Simulation summary

formula & symmetry & system & method & remark & result \\
\hline
rutile tin(IV) oxide & - & Rh substituting for Sn, lowest-energy configuration for each charge state & DD-r2SCAN & the supercell may bias an open shell's anisotropy; not checked against measurements & slope of the defect formation energy versus biaxial strain in the (001) plane (tensile positive) for charge state 0 95 meV/%; strain derivative of the defect formation energy under uniaxial tension along [100], charge state 0 19 meV/% \\
low quartz (silicon(IV) oxide) & - & C-Ge pair (C_Si–Ge_Si), lowest-energy configuration for each charge state & HSE06 & the supercell may bias an open shell's anisotropy; not checked against measurements & change in formation energy per unit tensile biaxial strain in the (001) plane for charge state +1 with the Fermi level at the valence band maximum 66 meV/%; lowest slope of formation energy vs. tensile strain among defect orientations, uniaxial stress along [100], charge +1, Fermi level at the valence band maximum 8 meV/%; upper limit over orientations of the formation energy vs. tensile strain slope, uniaxial stress along [100], charge +1, Fermi energy at the valence band edge 77 meV/% \\
beta-gallium sesquioxide & C2/m, No. 12 & Ca-F pair (Ca_Ga–F_O), lowest-energy configuration for each charge state & HSE06 & the supercell may bias an open shell's anisotropy; not checked against measurements & change in formation energy per unit tensile biaxial strain in the (001) plane for charge state +1 with the Fermi level at the valence band maximum -236 meV/%; rate of change of formation energy with axial tensile strain, stress applied along [100] only, charge +1, electron chemical potential at the valence band maximum -51 meV/% \\
magnesium monoxide & - & Li-Li pair (Li_Mg–Li_Mg), lowest-energy configuration for each charge state & HSE06 & the supercell may bias an open shell's anisotropy; not checked against measurements & minimum dE_f/dε over defect orientations for biaxial tensile strain in the (001) plane, charge state 0 -43 meV/%; maximum dE_f/dε over defect orientations for biaxial tensile strain in the (001) plane, charge state 0 -3 meV/%; strain derivative of the defect formation energy for uniaxial stress along [110] (tensile strain positive), charge state 0, minimum over defect orientations -74 meV/%; rate of change of the formation energy with uniaxial-stress tensile strain along [110], q = 0, highest value over orientations 33 meV/% \\
alpha-aluminum(III) oxide & R-3c, No. 167 & C-Ga pair (C_Al–Ga_Al), lowest-energy configuration for each charge state & DD-r2SCAN & the supercell may bias an open shell's anisotropy; not checked against measurements & change in formation energy per unit tensile biaxial strain in the (001) plane for charge state +3 with the Fermi level at the valence band maximum 119 meV/%; lowest slope of formation energy vs. tensile strain among defect orientations, uniaxial stress along [100], charge +3, Fermi level at the valence band maximum 38 meV/%; upper limit over orientations of the formation energy vs. tensile strain slope, uniaxial stress along [100], charge +3, Fermi energy at the valence band edge 50 meV/% \\
monoclinic HfO2 & P21/c & Sr on Hf's site next to Ta on Hf's site, in its lowest form at each charge & DD-r2SCAN & the supercell may bias an open shell's anisotropy; not checked against measurements & slope of the defect formation energy versus biaxial strain in the (001) plane (tensile positive) for charge state 0 -171 meV/%; strain derivative of the defect formation energy under uniaxial tension along [100], charge state 0 -26 meV/% \\
monoclinic zirconium(IV) oxide & P21/c, No. 14 & Sc-Ta pair (Sc_Zr–Ta_Zr), lowest-energy configuration for each charge state & HSE06 & the supercell may bias an open shell's anisotropy; not checked against measurements & change in formation energy per unit tensile biaxial strain in the (001) plane for charge state -1 with the Fermi level at the valence band maximum 12 meV/%; rate of change of formation energy with axial tensile strain, stress applied along [100] only, charge -1, electron chemical potential at the valence band maximum -26 meV/% \\
hafnium(IV) silicate & I41/amd, No. 141 & Y-vacancy pair (Y_Hf–Va_O), lowest-energy configuration for each charge state & r2SCAN & the pair may not be bound; the supercell may bias an open shell's anisotropy; not checked against measurements & change in formation energy per unit tensile biaxial strain in the (001) plane for charge state -2 with the Fermi level at the valence band maximum -84 meV/%; lowest slope of formation energy vs. tensile strain among defect orientations, uniaxial stress along [100], charge -2, Fermi level at the valence band maximum -78 meV/%; upper limit over orientations of the formation energy vs. tensile strain slope, uniaxial stress along [100], charge -2, Fermi energy at the valence band edge -1 meV/% \\
C-type scandium sesquioxide & - & Al-F pair (Al_Sc–F_O), lowest-energy configuration for each charge state & r2SCAN & the supercell may bias an open shell's anisotropy; not checked against measurements & minimum dE_f/dε over defect orientations for biaxial tensile strain in the (001) plane, charge state 0 57 meV/%; maximum dE_f/dε over defect orientations for biaxial tensile strain in the (001) plane, charge state 0 76 meV/%; strain derivative of the defect formation energy for uniaxial stress along [110] (tensile strain positive), charge state 0, minimum over defect orientations 10 meV/%; rate of change of the formation energy with uniaxial-stress tensile strain along [110], q = 0, highest value over orientations 48 meV/% \\
Si2N2O & Cmc21 & Al on Si's site next to Al on Si's site, in its lowest form at each charge & HSE06 & the supercell may bias an open shell's anisotropy; not checked against measurements & slope of the defect formation energy versus biaxial strain in the (001) plane (tensile positive) for charge state 0 -177 meV/%; strain derivative of the defect formation energy under uniaxial tension along [100], charge state 0 -98 meV/% \\